Compound; Symmetry; System; Theory; Mean distance from Sn to its 8 nearest neighbours [Å]; Mean distance from Pb to its 8 nearest neighbours [Å]
PbSnPd4Ge2; No. 4; m/n superlattice, m = 2, n = 2; r2SCAN; 2.884; 2.942